Calculated properties

We ran r²SCAN+rVV10 + transition-state theory with a kT/h prefactor on a Si dangling bond (backed by two Si and one Ge, a model of the Pb1 centre) near the interface of SiO2 on Si0.5Ge0.5(001) coherently strained to Si (1.0 Å into the Si0.5Ge0.5 from interface 1, total charge 0, reaction: Si• + HCl → Si-Cl + H) (remark: one path at one site in one model; a route with other bond changes is lower; not checked against measurements) and found that its log10 of the zero-point-corrected forward rate per second (at 125 °C) is -5.0, its log10 of the zero-point-corrected forward rate per second (at 400 °C) is 2.6, its log10 of the zero-point-corrected reverse rate per second (at 125 °C) is 9.1 and its log10 of the zero-point-corrected reverse rate per second (at 400 °C) is 10.9.
When zinc grain boundary diffusion in fcc rhodium at the Σ9 (221)[1-10] symmetric tilt GB is calculated with DFT-PBEsol (remark: the same calculation in r2SCAN missed its lab check), the activation energy including any defect formation (along [1-10]) is 2.06 eV, the activation energy including any defect formation (along [11-4]) is 2.36 eV, the activation energy in the easiest direction minus the bulk's is -1.76 eV and the activation energy in the easiest direction minus the bulk's, plus the segregation energy is -1.88 eV.
We ran binary-encounter-Bethe (BEB) theory on G0W0 levels//ωB97X-D3(BJ) on gaseous [ZnCl2]2 (name: zinc dichloride dimer) (remark: this method missed its lab check) and found that its peak total electron-impact ionization cross section is 17.8 Å².
When an osmium dopant on a silicon site in beta-Si3N4 (No. 176) (charge +2, spin 1, about Cs symmetry, nucleus: Si with 4 N at 1.70 to 1.79 Å, 3.17 Å from the atom with the most spin) is calculated with DD-PBE0 on HSE06 geometries (remark: the ground state is unsure), the net spin on the atom (in its Voronoi cell) is 0.005 electrons.
We ran DFT (r2SCAN) on interstitial Ru at the 30° Shockley partial in Si (Fd-3m) (Burgers vector 1/6⟨112⟩, line along ⟨110⟩, glide plane (111), core structure: glide set, with its core atoms paired along the line, one defect per 15.4 Å of line) (remark: this method missed its lab check) and found that its binding energy to the dislocation (positive if they attract, charge 0) is 0.45 eV and its binding energy to the dislocation (positive if they attract, charge -1) is 0.61 eV.
When In on Sn's site in rutile SnO2 (P42/mnm) (charge +1, spin 1, about C2v symmetry, nucleus: Sn with 6 O at 2.05 to 2.08 Å, 3.64 Å from the atom with the most spin, mean of 4 alike) is calculated with r²SCAN on HSE06 geometries, the net spin on the atom (in its Voronoi cell) is -0.001 electrons.
When calcium- and zirconium-codoped wurtzite AlN, with 8.33% and 8.33% of cation sites occupied, respectively ((0001)-oriented film at +2% epitaxial strain, biaxial, one Al40Ca4Zr4N48 special quasirandom structure, uniform switching through the hexagonal layered (h-BN-type) phase) is calculated with r²SCAN+rVV10 (remark: this method missed its lab check; real films switch at far lower fields), the intrinsic coercive field from the path's steepest slope (forward) is 23.3 MV/cm and the intrinsic coercive field from the path's steepest slope (backward) is 22.6 MV/cm.
We ran r²SCAN+rVV10 on rescaled PBEsol geometries on the [1-10]-oriented step edge on the (110) face of Ir (No. 225) (no reconstruction, monolayer-high, from the (7 7 -1) vicinal surface with 13.4 Å wide terraces) (remark: this method missed its lab check; not converged with the slab's thickness or the k-mesh; run without spin, though a magnetic state lies lower; the unreconstructed terrace may be unstable against steps) and found that its step formation energy per period is -116 meV and its step formation energy per length is -42.7 meV/Å.
We ran HISS + one-dimensional multiphonon theory with HSE06 coupling on a germanium dopant on a cadmium site in cubic CdTe (μ_tot(q = +2) = 0 μB, μ_tot(q = +1) = 1 μB) (remark: other routes probably dominate; depends on where the coupling is taken; such values missed their lab check badly, and real capture can be far faster) and found that its direct multiphonon capture cross-section at 300 K (hole capture at charge +1) is 3.4e-20 cm².
We ran hybrid DFT (HSE06) on a scandium dopant on a magnesium site in MgAl2O4 spinel (No. 227) (remark: a further charge may be stable; this method missed its lab check) and found that its highest stable charge is 1 e and its lowest stable charge is 0.00 e.
When the recoil ejection of O from the surface of α-Al2O3(0001) fluorinated with 15.3 bridging F per nm² (PKA: O, 4 O-Al bonds to the surface, depth 2.07 Å below the highest atom, polar angle 25° from the outward normal, random unblocked azimuth, 1.37 nm² cell, 0 K) is calculated with r²SCAN+rVV10 on r²SCAN geometries (remark: not checked against measurements), the frozen-atom removal energy (to take neutral O far away with every atom frozen) is 10.53 eV.
When Hf-doped α-Ga2O3 (R-3c) with 6.25% of the Ga sites substituted (2.6×10²¹ cm⁻³) (non-SOC calculation, ordered array of neutral impurities, host at its undoped r2SCAN lattice constants) is calculated with TASK on r²SCAN geometries (remark: the same calculation in HSE06 missed its lab check), the theoretical change in the band gap (undoped host with as many electrons in jellium) is -0.072 eV, the optical effective mass (undoped host with as many electrons in jellium) is 0.537 m_e and the unscreened plasma energy (undoped host with as many electrons in jellium) is 2.58 eV.
We ran harmonic transition-state theory on rev-vdW-DF2 on the surface reaction Ti(CH3)Cl3(ads) + H(ads) → Ti(CH3)Cl2(ads) + HCl(ads) on Si-terminated C49 TiSi2(021) (a < c < b setting) (remark: this method missed its lab check on barriers; the surface itself rearranges; only an estimate, as no saddle converged) and found that its log10 of the backward rate constant in s⁻¹ (300 °C, per site at unit coverages) is 8.2.
When a Ga atom (bonded to 3 N at 1.87 to 1.89 Å; 3.1 Å from the defect's centre; 1.1 Å into the GaN from the interface at the Ga face (0001) of GaN) at an O vacancy with added F (charge +1; 1.0 Å into the amorphous SiO2 from the interface at the Ga face (0001) of GaN) in a stack of GaN/SiO2 heterostructure formed on the polar surfaces of GaN is calculated with r²SCAN ΔSCF on HSE06 geometries (remark: atoms' shifts narrowly missed their lab check; one small model of the interface), the core-level Ga 2p binding-energy shift (relative to the mean line inside the GaN without the defect) is 1.41 eV.
We ran hybrid DFT (HSE06) on H-containing P_Si complex near the interface of HfO2/SiO2 on Si0.75Ge0.25(001) coherently strained to Si (7.3 Å inside Si0.75Ge0.25 from interface 1, the top Si0.75Ge0.25 (001) surface capped by SiO2) (remark: one site in one model; the passivant doesn't stay bonded at the defect; its depth differs with its charge) and found that its net spin moment (charge state 0) is 0.00 μB.
When the surface dissociation step CH3C(C)C(C)CH3* + * → CH3C(C)C(C)CH2* + H* on Al/Ru-terminated RuAl(110) is calculated with rev-vdW-DF2 (remark: not checked against measurements), the reaction energy (each species adsorbed separately) is 0.17 eV.
We ran r²SCAN-D4//ωB97X-D3(BJ) on the metathesis reaction RuOF4 + AlI3 → RuOF3I + AlFI2 in the gas phase (remark: not checked against measurements) and found that its reaction enthalpy at 298 K is -104.3 kJ/mol.
When an O atom (bonded to 1 In and 3 Zn; 2.87 Å from the defect) at an O vacancy holding one H (charge +1; as H on metal; the missing O was bonded to 2 In and 1 Zn; nearest metals Zn at 2.0 Å, In at 2.1 Å, In at 2.5 Å, Zn at 2.8 Å and Zn at 3.2 Å) in amorphous In-Zn oxide (In:Zn = 1:5) is calculated with DFT (r2SCAN) (remark: not checked against measurements; a learned potential made the glass; without the cell's charged background, about 0.2 eV higher per unit of positive charge; with the core hole its sign may differ), the initial-state O 1s binding-energy shift (relative to its element's mean in the defect-free film) is 0.30 eV and the initial-state O 1s binding-energy shift (relative to the same atom without the defect) is 0.07 eV.
When interfacial Al at coincident Ir(111)/TiN(001) (solute replacing the most open Ir atom, one per 1.02 nm², 16:11 surface-cell coincidence, 4.3° rotation, strain on TiN 3.6% and 0.3%) is calculated with DFT (r2SCAN) (remark: not checked against measurements; an idealized interface, with no sites tried inside the TiN), the segregation energy from a substitutional site in bulk Ir (negative if bound) is -0.11 eV.
When a Ga atom (neighbours O at 1.84, 1.84, 1.85 and 1.85 Å; nearest metal Zn at 2.89 Å; 4.41 Å from the defect) at an O vacancy holding one H (charge 0; as H on metal; the missing O was bonded to 1 Ga and 3 Zn; nearest metals Zn at 1.7 Å, Zn at 2.0 Å, Ga at 2.2 Å, Zn at 2.7 Å and Zn at 3.0 Å) in amorphous gallium-zinc oxide (1:1 Ga:Zn) is calculated with HSE06 on r²SCAN geometries (remark: a learned potential made the glass; it may ionize in a larger cell; this form is never the stable one in HSE06), the net s spin on the atom (in its PAW sphere) is 0.003 electrons, the net p spin on the atom (in its PAW sphere) is 0.002 electrons and the net d spin on the atom (in its PAW sphere) is 0.001 electrons.
When an ordered monolayer of the sulfonic acid C10H5F17O3S (R-SO3H → RSO3* + H*, R = 1H,1H,2H,2H-perfluorodecyl, H* on a surface anion) on bare (001)-oriented monoclinic ZrO2 surface is calculated with rev-vdW-DF2 (remark: this kind of calculation missed its lab check; at one density or more, includes a rearrangement of the surface), the packing density with the lowest energy per molecule (out of 1.86, 2.48 and 3.73) is 1.86 molecules/nm².
We ran DFT-PBEsol on silver as a solute on the (110) face of W (No. 229) (unreconstructed vicinal (5 4 -1) surface, steps along [1-11], terrace width 11.6 Å, one Ag per 8.2 Å of step length, Ag substituting for a surface-layer W atom at the foot of the step) and found that its height above the unrelaxed step edge is -1.79 Å, its offset from the unrelaxed step edge towards the lower terrace is 1.58 Å and its shortest Ag-W distance is 2.69 Å.
When a surface P atom (bonded to 3 In, and to In of the adsorbate; 0.1 Å below the adsorbate-free surface's top heavy atom; one of 2 alike) beside the adsorbed product of the step InMe3 → InMe2* + Me* on pristine InP (110) facet (adsorbate coverage of 0.68 per nm²) is calculated with r²SCAN+rVV10 (remark: the product may have lower forms), the shortest bond length P-In is 2.50 Å, the longest bond length P-In is 2.68 Å and the bond length P-In (to the adsorbate) is 2.67 Å.
When interstitial tungsten (W_i) diffusion in Pd2Si (No. 189) is calculated with RPBE on r²SCAN geometries (remark: not checked against measurements; a lower, disordered structure isn't counted; the whole cell distorts, so it may depend on the cell's size), the migration barrier (within the (001) plane) is 1.86 eV, the migration barrier (in all three dimensions) is 2.13 eV and the solution energy at the highest saddle (against bulk W) is 4.40 eV.